First-principles data

rutile tin dioxide (P42/mnm, no. 136) by rigid-ion Morse (force field) -> energy difference ΔE with respect to the Fddd phase -533.4 meV per atom
TiGe2 (Cmcm) by PET-MAD-S 1.6 (machine-learned potential) -> energy difference ΔE with respect to the Fddd phase -3.16 meV per atom
silica (I41/amd, no. 141) by non-SCC DFTB (tight binding) -> energy difference ΔE with respect to the Fddd phase 298.5 meV per atom
HfSi2 (Fm-3m) by WC (remark: doubtful: it includes the strain energy of another functional's geometry) -> energy difference ΔE with respect to the Fddd phase 798.5 meV per atom